DFT results

1. orthorhombic HfO2 (space group Pca21), aluminum-on-hafnium substitution, charge 0, spin 1/2, about C1 symmetry, nucleus: Hf with 7 O at 2.01 to 2.36 Å, 2.36 Å from the atom with the most spin: PBEsol on HSE06 geometries (remark: a lower, rearranged state exists; the electron may be partly the host's own; the isotropic part lacks core polarization) isotropic ¹⁷⁷Hf hyperfine coupling a -7.93 MHz, axial ¹⁷⁷Hf hyperfine coupling b (A∥ = a + 2b) -0.05 MHz